When Sb2GaAs3 [P3m1, no. 156] (on the lattice of In2GaAs3) is calculated with PW91, the density of states within about 0.2 eV of the Fermi energy is 0.405 states/eV per atom. We ran DFT-PBE on Sn2Si3CGe4 [R3m] (+1.5% biaxial strain in the (0001) plane) and found that its density of states within about 0.2 eV of the Fermi energy is 0.087 states/eV per atom, its elastic strain energy is 4.700 meV per atom and its mean biaxial stress (tension positive) is 2.293 GPa. When CuIn4 intermetallic [C2/m, no. 12] (at 6 GPa) is calculated with DFT-PBE, the density of states within about 0.2 eV of the Fermi energy is 0.426 states/eV per atom. We ran DFT-PBEsol on TaW [Cmmm] (-1.5% uniaxial strain along [010]) and found that its density of states within about 0.2 eV of the Fermi energy is 0.750 states/eV per atom, its Fermi-surface average of v_F is 6.414 10⁵ m/s, its elastic strain energy is 2.731 meV per atom and its tension-positive uniaxial stress is -3.310 GPa. When PtCu intermetallic [P3m1, no. 156] (+2.25% biaxial strain in the (0001) plane, other dimensions held) is calculated with DFT (LDA), the density of states within about 0.2 eV of the Fermi energy is 0.594 states/eV per atom, the elastic strain energy is 22.40 meV per atom and the mean biaxial stress (tension positive) is 11.52 GPa. When an isolated sheet of niobium diselenide is calculated with DFT-PBEsol, the density of states within about 0.2 eV of the Fermi energy is 0.867 states/eV per atom and the average in-plane Young's modulus of the sheet is 82.71 N/m. When Zn6AlBi [R-3m] is calculated with DFT (LDA), the density of states within about 0.2 eV of the Fermi energy is 0.359 states/eV per atom. When molybdenum tungsten nitride (Mo2W3N5) [P-6m2, no. 187] is calculated with rSCAN, the density of states within about 0.2 eV of the Fermi energy is 0.553 states/eV per atom. We ran SCAN on zirconium diselenide [Fm-3m, no. 225] (remark: doubtful) and found that its density of states within about 0.2 eV of the Fermi energy is 0.252 states/eV per atom. We ran DFT-r2SCAN on Pb2GeSn [R3m, no. 160] and found that its density of states within about 0.2 eV of the Fermi energy is 0.175 states/eV per atom and its Fermi-surface average of v_F is 6.631 10⁵ m/s. When hafnium platinum silicide (HfPt3Si4) [Pm, no. 6] is calculated with DFT-PBE, the density of states within about 0.2 eV of the Fermi energy is 0.491 states/eV per atom. When TiVMn intermetallic [Imma, no. 74] (on the lattice of ZrVMn) is calculated with LDA (VWN), the density of states within about 0.2 eV of the Fermi energy is 0.707 states/eV per atom. We ran DFT-PBEsol on HfZrNbN3 [Imm2] (on the lattice of HfTiNbN3) and found that its density of states within about 0.2 eV of the Fermi energy is 0.306 states/eV per atom. We ran DFT-PBEsol on tantalum niobium carbide (TaNbC2) [R-3m, no. 166] (on the lattice of TaMoC2) and found that its density of states within about 0.2 eV of the Fermi energy is 0.322 states/eV per atom and its Fermi-surface average of v_F is 7.773 10⁵ m/s. We ran rSCAN on tungsten phosphide [P-6m2, no. 187] and found that its density of states within about 0.2 eV of the Fermi energy is 0.368 states/eV per atom and its Fermi-surface average of v_F is 6.920 10⁵ m/s. When hafnium tantalum carbide (HfTaC2) [P4/mmm, no. 123] is calculated with DFT-PBEsol, the density of states within about 0.2 eV of the Fermi energy is 0.274 states/eV per atom.